Simulation summary

Within binary-encounter-Bethe (BEB) theory on G0W0 levels//ωB97X-D3(BJ), gaseous ZnEt(NEt2) (name: (diethylamido)(ethyl)zinc) (remark: not checked against measurements) is found to have an electron-impact TICS at 50 eV of 21.8 Å², an electron-impact TICS at 70 eV of 23.2 Å², an electron-impact TICS at 100 eV of 22.8 Å², an electron-impact TICS at 200 eV of 18.7 Å², an electron-impact TICS at 500 eV of 11.4 Å² and an electron-impact TICS at 1000 eV of 7.06 Å². The reaction O-Ti(NMe2)3* + H2O → O-Ti(NMe2)2(OH)* + HNMe2 (co-reactant's ligand exchange; following O-H* + Ti(NMe2)4 → O-Ti(NMe2)3* + HNMe2; the grafted Ti is bonded to two O and one OH of the surface) on hydroxylated monoclinic ZrO<sub>2</sub>(001) surface bearing 7.5 bridging OH per nm² (lateral cell size 1.07 nm²) was studied in HSE06-D3(BJ)//r2SCAN+rVV10, where its computed band gap of the thin slab before the reaction step (surface states included) equals 3.64 eV, its position of the slab's highest filled level on the vacuum scale prior to the reaction step equals -5.44 eV, its lowest unoccupied orbital energy of the unreacted slab on the vacuum scale equals -1.80 eV, its computed transition-state bandgap of the thin slab with surface states included equals 3.54 eV, its computed energy gap of the reacted thin slab including surface states once any gaseous product has left equals 3.79 eV and its slab HOMO energy vs. vacuum after reaction (any gas-phase product removed) equals -5.91 eV.